First-principles data

[DFT-r2SCAN] Ir2CoTc5 (Amm2), neutral Co vacancy defect (Vac_{Co}), Co-rich conditions: defect formation enthalpy ΔH_f = 2.43 eV
[DFT-r2SCAN] Ga3Na3SiSe8 (P4/nbm): mass density = 4.15 g/cm3, formation energy with respect to competing phases = 9 meV atom⁻¹, cohesion energy = 3.37 eV/atom
[DFT-r2SCAN] Pd2Zr(1 1 0) surface (I4/mmm): electron work function = 4.07 eV
[DFT-r2SCAN] Sn2InI5 (Cmcm): volume = 47.5 Å³/atom
[DFT-r2SCAN] Zn2Ni20MoB6 (Fm-3m): E_f = -0.26 eV/atom
[r2SCAN+rVV10] AlMg3CuTe5(1 0 0) surface (P21): surface energy σ = 0.42 J/m^2
[DFT-r2SCAN] pyrochlore Mn2Tl2O7(1 1 0) surface: surface energy σ = 1.16 J/m^2
[r2SCAN+rVV10] Mn2MgBaKAs3 (P4/nmm): mass density = 4.59 g/cm3, formation energy with respect to competing phases = 30 meV atom⁻¹, cohesion energy = 3.55 eV/atom
[r2SCAN+rVV10] bismuth monotelluride (BiTe) (Fm-3m): net spin moment = 0.00 μ_B/atom
[DFT-r2SCAN] Ni5Pd4 (Immm): average surface energy γ_avg of the Wulff particle = 1.55 J/m^2, fraction of the Wulff shape covered by the predominant {hkl} family = 51 %, Wulff shape flatness = 1.11, elongation of the equilibrium crystal habit = 1.11, equilibrium crystal shape (ECS) sphericity Ψ = 0.90, 5 nm particle formation energy = 0.190 eV/atom
[learned potential, on a structure that it relaxed and DFT didn't] GaRu3(0 0 1) surface (Pmma): MLIP adsorption energy of CO at the MLIP-relaxed geometry, without DFT relaxation = -1.42 eV
[r2SCAN+U] Mo9FeCa10O40 (I-4): G = 40 GPa, elastic modulus (E) = 103 GPa
[r2SCAN+U] Sn5Ni5Na9O19 (P1): G = 70 GPa, elastic modulus (E) = 174 GPa
[DFT-r2SCAN] GaIn13MnMgLiAs16(0 1 1) surface (C2): non-dissociative H2O adsorption energy with the r2SCAN functional = -1.12 eV
[DFT-r2SCAN] zirconium monotelluride (ZrTe) (P-3m1): net spin moment = 0.00 μ_B/atom
[DFT-r2SCAN] Os3YNaSi3 (P4/nmm): bulk modulus K = 97 GPa
[r2SCAN+rVV10] AgLaCa2AsBr5 (P-3m1): net spin moment = 0.00 μ_B/atom
[DFT-HSE06] BaSi2O5 (Pnma): theoretical minimum direct band gap = 6.77 eV
[DFT-r2SCAN] Pt9Sc8Ca2 (R-3m): G = 41 GPa, elastic modulus (E) = 109 GPa
[DFT-HSE06] Ag4Si5O12 (I-4): theoretical minimum direct band gap = 4.34 eV
[DFT-r2SCAN] Ga2CuTh2Si3(0001) surface (P3m1): surface energy σ = 0.60 J/m^2
[r2SCAN+rVV10] CdMg8Na7OF23(1 0 0) surface (Pm): surface energy σ = 0.80 J/m^2
[DFT-r2SCAN] FeMn2Zr2Si (Cmcm): E_f = -0.42 eV/atom
[DFT-r2SCAN] AlFeCo2 (P4/mmm): volume = 11.4 Å³/atom
[DFT-r2SCAN] ZnRb2H4(0 0 1) surface (Pnma): ionization energy = 4.24 eV
[RPBE] Rh3Ru(1 1 1) surface (Pm-3m): N adsorption energy (RPBE) = -0.38 eV, O adsorption energy (RPBE) = 0.26 eV, RPBE adsorption energy difference E_ads(N) − E_ads(O) = -0.64 eV
[r2SCAN+U+rVV10] copper(I) perrhenate (CuReO4) (Pnma): net spin moment = 0.00 μ_B/atom
[DFT-r2SCAN] SnAl3In2Sr5(0001) surface (P-6m2) (remark: on the Sr side of (0001), next to In and Sr): H2 dissociation barrier starting from the gas-phase molecule at the r2SCAN level = 0.47 eV, r2SCAN dissociative adsorption energy of H2 (adjacent fragments) = -0.29 eV, r2SCAN TS energy for H2 dissociation relative to the gas-phase molecule and clean surface = 0.47 eV
[DFT-PBEsol] Sr(NO3)2 (Pa-3): G = 13 GPa, elastic modulus (E) = 35 GPa; vs expt.: shear modulus = 13.8 GPa (298 K, Hill average of single-crystal elastic constants), Young's modulus = 30.9 GPa (293 K, Hill average of single-crystal elastic constants)
[r2SCAN+rVV10] Li4Sr3Mg2Sb2S4 (P-3m1), neutral S vacancy: vacancy-induced Δμ_tot = 0.00 μB
[DFT-HSE06] Ca3Mn2(CN2)5 (C2/m): theoretical band-gap energy = 4.14 eV
[DFT-PBEsol] ZnCdCuTe3(0001) surface (P-3m1): electron work function = 5.78 eV